First-principles data

monoclinic Ag3Sc2AlO6 in C2/m by r2SCAN+rVV10 -> mean electron mass 0.56 electron masses
CuAgB2S4 in I-4 by r²SCAN -> mean electron mass 0.52 electron masses
monoclinic Li5CuO4 in C2/m by WC -> mean electron mass 1.11 electron masses
Sc2LiAgHf2Se8 in Imm2 by SG4 -> mean electron mass 0.35 electron masses